DFT results

| Formula | Symmetry | Functional | Remark | Formation energy from the elements [eV/atom] | measured |
|---|---|---|---|---|---|
| tetragonal TiNb₂Rh₃ | P4/mmm | DFT (PBEsol) | - | -0.55 | - |
| Pt3Si | Pm-3m | MACE-MPA-0 (machine-learned potential) | - | -0.34 | Pt3Si (phase not stated): formation enthalpy -210.9 kJ/mol, or -0.5464 eV/atom |
| orthorhombic Ti₅Ga | Cmmm | SevenNet-0 (machine-learned potential) | doubtful: it relaxed to a cell whose proportions differ from the given one's by over 8% | -0.26 | - |
| rhombohedral MgPb₂Fe₂S₅ | R3m | PET-OMat-S (machine-learned potential) | - | -0.45 | - |